Calculated properties

| formula | case | theory | remark | ¹¹⁵In C_Q [MHz] | η (EFG) |
|---|---|---|---|---|---|
| amorphous InGaZnO4 (cooled at 3 K/ps) | In atom (bonded to 6 O and 1 H; to 7 O without the defect; 2.02 Å from the defect) at an O vacancy holding one H (charge +1; as H on metal; the missing O was bonded to 3 In and 1 Zn; nearest metals In at 2.1 Å, In at 2.1 Å, In at 2.5 Å, Zn at 2.7 Å and Ga at 3.1 Å) | r²SCAN | such values missed their lab check, which had only other elements; a learned potential made the glass | -73 | 0.31 |